Within HISS, the (110) face of Mg3Zn2In (P4/mmm, #123) (6.9 Å film) (remark: doubtful: it includes the strain energy of another functional's geometry) is found to have a surface energy γ of 0.73 J m⁻².
Within GGA-PBEsol, the (101) face of Ru2Co2CuAl5 (P4/mmm, #123) (11.6 Å film) is found to have a surface energy γ of 2.78 J m⁻².
Within SevenNet-l3i5 (machine-learned potential), the (110) face of tantalum(II) oxide (TaO) (Pm-3m, #221) (12.8 Å film) is found to have a surface energy γ of 2.52 J m⁻².
Within GGA-PBEsol, the (010) face of Sr2UCu2S5 (C2/m, #12) (5.9 Å film) is found to have a surface energy γ of 0.94 J m⁻².